Calculations on the (1 1 0) PtCuAl4 surface [No. 67] (6.6 Å thin film) with PET-MAD-S 1.6 (machine-learned potential) yield a specific surface energy of 1.30 J/m².
With DFT-PBEsol, we obtain for the (1 1 0) surface plane of cassiterite (tin dioxide) (16.8 Å thin film) a specific surface energy of 1.19 J/m².
Calculations on the (10-10) Ti2NbN3 surface [No. 164] (7.8 Å thin film) with DFT (LDA) (remark: doubtful: it includes the strain energy of another functional's geometry) yield a specific surface energy of 3.25 J/m².
Calculations on the (0 0 1) Ta2VC3 surface [No. 71] (9.2 Å thin film) with DFT-PBEsol yield a specific surface energy of 3.81 J/m².
With DFT-PBE, we obtain for the (1 0 0) TiVO4 surface [No. 119] (5.7 Å thin film) a specific surface energy of 0.49 J/m².
With DFT-r2SCAN, we obtain for the (1 0 0) CsAgF3 surface [No. 140] (9.5 Å thin film) a specific surface energy of 0.35 J/m².
With WC, we obtain for the (0001) MnCo2 surface [No. 164] (11.8 Å thin film) (remark: doubtful: it includes the strain energy of another functional's geometry) a specific surface energy of 2.55 J/m².
Calculations on the (1 0 0) ordered InTe0.5S0.5 surface [No. 31] (8.5 Å thin film) with DFT-PBE yield a specific surface energy of 0.33 J/m².
Calculations on the (0 1 0) TaW2Mo surface [No. 35] (9.0 Å thin film) with EAM (force field) yield a specific surface energy of 2.33 J/m².
Calculations on the (100) surface of TiTaSi2 [Immm] (7.1 Å film) with DFT-PBEsol yield a specific surface energy of 2.20 J/m².
With MACE-MPA-0 (machine-learned potential), we obtain for the (100) surface of Sc2O3 [C2/m] (5.6 Å film) a specific surface energy of 0.89 J/m².
Experimentally, Al2O3 (phase not stated) has a mean surface energy of 0.905 J/m² (face). Calculations on the (1 0 0) θ-alumina surface (5.8 Å thin film) with MACE-MPA-0+D3(BJ) (machine-learned potential) yield a specific surface energy of 0.91 J/m².